Calculated properties

Q: What does MACE-MPA-0+D3(BJ) (machine-learned potential) give for a neutral Se vacancy defect (next to 1 Ag, 2 Na and 3 Y) in sodium yttrium silver selenide (NaY2AgSe4) (P2/m, No. 10) (32-atom host supercell, chemical potentials taken from the elemental phases)?
A: The formation energy is 3.5 eV.